* CdTeMoO₆, nanosheet: PBE0@PBE IP 9.27 eV
* KScTi2O6 in Amm2, at 10 GPa: DFT-PBE hole eff. mass (directional harmonic avg.) 1.556 m_0
* ZrO2 in Pca21, +1% biaxial strain in the (001) plane, other dimensions held: rigid-ion Morse (force field) (remark: without LO-TO splitting) top zone-centre optical mode 867 cm^-1; vs expt.: unstrained ZrO2 (monoclinic, P21/c): highest zone-centre phonon 757 cm⁻¹ (highest Raman-active mode, Raman spectroscopy)
* fluorite-type cobalt disilicide, -2.25% equibiaxial strain in (110): DFT-PBEsol average DOS within approximately ±0.2 eV of the Fermi level 0.333 states/eV per atom, mean Fermi speed 7.498 10⁵ m/s, E_strain 14.72 meV/atom, average of the two in-plane principal stresses (tension taken as positive) -8.674 GPa